DFT results

Ti2Au2O5 in C2/m, no spin
functional: r²SCAN+U
computed Eg: 0.77 eV

lithium hydroxychloride in Pnma, (211) facet
functional: r2SCAN
surface formation energy: 0.28 J/m²

V5O8 in Cc
functional: a test of r²SCAN+U's magnetic order (no splitting calculated)
remark: not an altermagnet
average altermagnetic splitting ⟨ΔE⟩ from HSE06: 0.000 eV

BaRuI6 in P-31m
functional: r2SCAN
volume per atom: 48.1 A^3/atom

V6Ta2Sr7KO24 in R-3m
functional: PBEsol
net spin moment: 0.00 μB per atom

TiHf2N in Immm, (105) facet
functional: r2SCAN
work function φ: 3.33 eV

MnFe4N5 in Imm2
functional: r2SCAN
net spin moment: 0.00 μB per atom

MgBaS2 in Fdd2
functional: r²SCANh
volume per atom: 27.2 A^3/atom

Cr4CH3 in Pm-3m
functional: r2SCAN
net spin moment: 0.04 μB per atom

ZrNb2Fe4Ni in R3m, (0001) surface
functional: r2SCAN
surface formation energy: 2.55 J/m²

WSr3P4 in P-421c
functional: r2SCAN
volume per atom: 26.7 A^3/atom

FeNi4O5 in I4/m
functional: r²SCAN+U
G: 95 GPa
Young's modulus: 247 GPa

Sn2Al3F17 in P-1
functional: HSE06
computed minimum direct band gap: 6.57 eV

Co4Cu3O7 in P-3m1
functional: r²SCAN+U
E_form: -1.05 eV atom⁻¹

Cd3TeO5 in P21/c
functional: r²SCAN+rVV10
crystal density: 7.09 g/cm^3
formation energy ΔEcp relative to the most competing phases: 101 meV atom⁻¹
crystal binding energy relative to isolated atoms: 3.52 eV atom⁻¹

NiW2Ti in P4/nmm, compare: mixture
functional: BEEF-vdW
DFT formation energy E_form (BEEF-vdW): -0.190 eV atom⁻¹
BEEF-vdW ensemble spread in E_form: 0.025 eV atom⁻¹
ensemble spread of the energy of decomposition into competing phases: 10 meV atom⁻¹
ensemble fraction with E < E(competing-phase mixture): 0.00 %

W4Ge3 in I4/mmm
functional: r2SCAN
volume per atom: 16.7 A^3/atom

MnNiS2 in P-6m2
functional: r²SCAN+rVV10
computed Eg: 0.89 eV

Nb2TiS4 in Pnnm
functional: PBEsol
crystal density: 5.15 g/cm^3
formation energy ΔEcp relative to the most competing phases: 19 meV atom⁻¹
electronic density of states at the Fermi level N(EF): 0.36 per eV per atom

CuAgSe3 in C2/c
functional: r2SCAN
crystal density: 5.99 g/cm^3
formation energy ΔEcp relative to the most competing phases: 112 meV atom⁻¹
crystal binding energy relative to isolated atoms: 2.89 eV atom⁻¹
electronic density of states at the Fermi level N(EF): 0.39 per eV per atom

Gd3Y13O24 in P1
functional: r2SCAN
remark: not an altermagnet
transport spin polarization for the optimal current direction: 0.00 %
maximum altermagnetic spin splitting: 0.00 eV
average altermagnetic spin splitting: 0.000 eV

Ca4P2Se in Pnma
functional: r2SCAN
crystal density: 2.62 g/cm^3
formation energy ΔEcp relative to the most competing phases: 41 meV atom⁻¹
crystal binding energy relative to isolated atoms: 4.09 eV atom⁻¹

Nb18Fe4O51 in C2/m
functional: r2SCAN
largest local moment: 3.47 μ_B
volume magnetization μ0M: 0.00 T
ferromagnetic stabilization energy relative to the lowest competing magnetic order: -384 meV per magnetic atom

As2Se2S in C2/m
functional: r²SCAN+rVV10
E_form: -0.12 eV atom⁻¹

Zr4Ca3As3 in P21/m
functional: r2SCAN
volume per atom: 24.8 A^3/atom

SnPb2SrTeSe3 in Pmmm
functional: r²SCAN with spin-orbit coupling
signed inversion gap at the r2SCAN level (positive if normal, negative if inverted): -0.56 eV

Sc2MnAlBi in P21
functional: r²SCAN+rVV10
largest local moment: 3.52 μ_B
volume magnetization μ0M: 0.00 T
magnitude of the spin polarization at the Fermi level: 0.00 %

Ru3As2 in P-1
functional: r²SCAN+rVV10
net spin moment: 0.00 μB per atom

CoNiCa2N2 in P42/mnm, (101) facet
functional: PBEsol
surface formation energy: 1.60 J/m²

SnCuTi2 in Ama2
functional: r2SCAN
crystal density: 6.80 g/cm^3
formation energy ΔEcp relative to the most competing phases: 138 meV atom⁻¹
crystal binding energy relative to isolated atoms: 4.31 eV atom⁻¹
electronic density of states at the Fermi level N(EF): 0.54 per eV per atom

TaMnBaN3 in Pna21
functional: r2SCAN
E_form: -1.12 eV atom⁻¹

Fe2CrP3 in Pnma, double counting: fixed, bands: pbesol, kelvin: 300
functional: PBEsol+DMFT at 300 K with a fixed double counting, paramagnetic
charge gap of the paramagnetic DMFT solution: 0.0 eV
DFT+DMFT mass enhancement factor: 2.25
electronic specific heat coefficient γ per formula unit from dynamical mean-field theory: 44.0 mJ/(mol K²)
maximum persistent local moment μ_loc (one Cartesian component, paramagnetic DMFT): 0.93 μ_B
largest instantaneous local magnetic moment along one axis from DMFT: 2.20 μ_B